Computed values

cubic antiperovskite CuMn3N; r2SCAN; formation enthalpy: -0.3 eV/atom
OF [C2/c]; r²SCAN+rVV10; formation enthalpy: -0.1 eV/atom
ClNa4O12V3Zn3 [R3c, #161]; r2SCAN; formation enthalpy: -2.2 eV/atom
NdAg2Ge2 [I4/mmm]; r2SCAN; formation enthalpy: -0.5 eV/atom